Computed values

According to DFT (PBEsol), YAl₂Si₂ (yttrium aluminum silicide) (P-3m1, trigonal) (at 2 GPa) has a calculated band gap of 0.0 eV. In the lab, YAl2Si2 (CaAl2Si2 type, P-3m1) at ambient pressure shows a band gap of 0 eV (a metal, no gap).